Calculated properties

zinc-blende AlAs in F-43m, Ni on Al's site
functional: HSE
remark: this method missed its lab check
highest stable charge: 0.00 e

α-As₂Se₃, F substituting for Se (F_Se), 4e site, 2-fold As coordination, ⟨d⟩ = 2.41 Å
functional: HSE
remark: this method missed its lab check
highest stable charge: 1 e
lowest stable charge: -1 e

cubic SrTiO₃ in Pm3̄m, C substituting for Sr (C_Sr)
functional: r2SCAN with HSE06 band edges
remark: a further charge may be stable
highest stable charge: 2 e
lowest stable charge: 0.00 e

Be_In defect in a free-standing InSe monolayer
functional: dielectric-dependent range-separated hybrid r2SCAN
highest stable charge: 1 e
lowest stable charge: -1 e

yttrium aluminum garnet (Y₃Al₅O₁₂), Sb substituting for Al (Sb_Al), substitutional site 16a, coordination number 6 with O ligands, mean bond length at the site 1.92 Å
functional: r2SCAN with HSE06 band edges
remark: a further charge may be stable
highest stable charge: 2 e
lowest stable charge: 0.00 e

B4 ZnO, Bi substituting for Zn (Bi_Zn)
functional: r2SCAN with HSE06 band edges
remark: a further charge may be stable
highest stable charge: 1 e
lowest stable charge: 0.00 e

rhombohedral Bi₂Te₃ in R3̄m, Ga substituting for Bi (Ga_Bi)
functional: HSE
remark: a further charge may be stable; a charge may not be stable; this method missed its lab check
highest stable charge: 0.00 e
lowest stable charge: -2 e

ordered InAs₀.₂₅P₀.₇₅ in P4̄3m, Al in an interstitial position (Alᵢ), ordered alloy
functional: DD-RSH-CAM
remark: a further charge may be stable; a lower state may be missing; this method missed its lab check
highest stable charge: 3 e
lowest stable charge: 0.00 e

ZnTe in F-43m, Sn on Te's site
functional: r2SCAN+rVV10 with HSE06 band edges
highest stable charge: 1 e
lowest stable charge: -2 e

ZrO2 in P42/nmc, Nb on Zr's site
functional: r2SCAN with HSE06 band edges
remark: this method missed its lab check
highest stable charge: 1 e
lowest stable charge: -1 e

ZnInGaO₄ in R3m, vanadium substituting for In
functional: HSE
remark: this method missed its lab check
highest stable charge: 2 e
lowest stable charge: 0.00 e

3C-SiC in F4̄3m, Cl in an interstitial position (Clᵢ)
functional: DD-RSH-CAM
remark: a lower state may be missing; this method missed its lab check
highest stable charge: 1 e
lowest stable charge: 0.00 e

zinc-blende InSb, Ti in an interstitial position (Tiᵢ)
functional: HSE
remark: a lower state may be missing; a charge may not be stable; a further charge may be stable; this method missed its lab check
highest stable charge: 2 e

C in Fd-3m, Ni on C's site
functional: DD-RSH-CAM
remark: this method missed its lab check
highest stable charge: 2 e
lowest stable charge: -2 e

hexagonal La₂O₃ in P3̄m1, Y substituting for La (Y_La)
functional: r2SCAN with HSE06 band edges
remark: the carriers may be the host's own; a charge may not be stable
highest stable charge: 2 e

rutile TiO₂, Gd substituting for Ti (Gd_Ti)
functional: r2SCAN with HSE06 band edges
remark: this method missed its lab check
highest stable charge: 1 e
lowest stable charge: -1 e